First-principles data

Compound	Case	Theory	Remark	Result
gas-phase dissociative ionization e⁻ + TiCl3(OiPr) → TiCl3⁺ + OiPr + 2 e⁻	-	r2SCAN-D4//ωB97X-D3(BJ)	not checked against measurements	0 K thermochemical threshold energy 12.96 eV
Mo((CH3)3CN)2(N(CH3)2) adsorbed on Si-terminated Mo3Si(110)	-	optB88-vdW//rev-vdW-DF2	the same calculation in rev-vdW-DF2 missed its lab check	E_f (vs. Mo(s), CH4(g), NH3(g), H2(g)) 5.31 eV
amorphous gallium zinc oxide with an atomic Ga:Zn ratio of 5:1	Ga atom (neighbours O at 1.86, 1.87, 1.91 and 1.91 Å; nearest metal Ga at 2.84 Å; 1.83 Å from the defect) at an O vacancy (charge +1; the missing O was bonded to 3 Ga; nearest metals Ga at 1.7 Å, Ga at 1.8 Å, Ga at 2.3 Å, Ga at 3.4 Å and Ga at 3.4 Å)	HSE06 on r2SCAN geometries	a learned potential made the glass; this form is never the stable one in HSE06	s-orbital spin population in the atom's PAW sphere 0.018 electrons; p-orbital spin population in the atom's PAW sphere 0.032 electrons; local d spin magnetization in the PAW sphere 0.017 electrons
gaseous H2S	name: hydrogen sulfide	ωB97X-D3(BJ)	-	S–H distance (center to ligand) 1.338 Å; H–S–H angle 93 °